First-principles data

Au4Ge4Bi3Sb (P3m1) by TPSS (remark: doubtful: it includes the strain energy of another functional's geometry) => alloy formation enthalpy from the P3m1 parent compounds AuGeBi and AuGeSb 3.717 meV atom⁻¹